At the r2SCAN with a full core hole level, an O atom (neighbours Ga at 1.84 Å (which has 4 O), Ga at 1.90 Å (4 O), In at 2.11 Å (4 O); 2.3 Å from the defect) at an O vacancy (charge +2; the missing O was bonded to 1 In and 2 Ga; nearest metals In at 2.5 Å, Ga at 2.6 Å, Ga at 2.8 Å, Zn at 3.3 Å and Zn at 3.3 Å) in low-density non-crystalline InGaZnO4 (mass density 4.75 g/cm³) (remark: such values missed their lab check; a learned potential made the glass) shows a shift in the O K-edge absorption threshold with respect to the same atom without the defect of -0.21 eV and an O K-edge absorption centroid shift relative to the same atom without the defect of -0.15 eV.